First-principles data

Crystal; Space group; Method; Result
Al2NaO6P; #15; r2SCAN; "3p-projected electron count per Al site in the occupied bands 0.7; VBM-referenced center of mass of the occupied Al 3p partial DOS -4.18 eV; 3p-projected electron count per P site in the occupied bands 1.1; VBM-referenced center of mass of the occupied P 3p partial DOS -5.94 eV; 2p-projected electron count per O site in the occupied bands 5.1; VBM-referenced center of mass of the occupied O 2p partial DOS -2.99 eV"
La2PdPt4As3; P-4m2; r2SCAN; "5d-projected electron count per Pt site in the occupied bands 8.9; occupied Pt 5d band center relative to the Fermi level -3.65 eV; 4s-projected electron count per As site in the occupied bands 1.6; occupied As 4s band center relative to the Fermi level -12.03 eV; 4p-projected electron count per As site in the occupied bands 3.5; occupied As 4p band center relative to the Fermi level -4.56 eV"
YIr3Ge2; P6/mmm; r2SCAN; "4p-projected electron count per Ge site in the occupied bands 2.8; occupied Ge 4p band center relative to the Fermi level -4.89 eV"
LaLi2N4Tc; #31; r2SCAN; "5d-projected electron count per La site in the occupied bands 1.4; VBM-referenced center of mass of the occupied La 5d partial DOS -2.56 eV; 4f-projected electron count per La site in the occupied bands 0.2; VBM-referenced center of mass of the occupied La 4f partial DOS -1.40 eV; 4d-projected electron count per Tc site in the occupied bands 4.5; VBM-referenced center of mass of the occupied Tc 4d partial DOS -4.28 eV"